Calculated properties

| formula | symmetry | method | result |
|---|---|---|---|
| TiNa<sub>2</sub>FCl<sub>4</sub> | P4/mmm | DFT-r2SCAN | net moment 0.1 μB/atom |
| GaCdCo<sub>2</sub>Ir<sub>2</sub>Ti<sub>2</sub> | P-4m2 | PBEsol+DMFT | largest lasting moment of a d shell in the paramagnet 0.354 μB; largest instantaneous moment of a d shell 1.581 μB; mass enhancement of the quasiparticles 1.578 |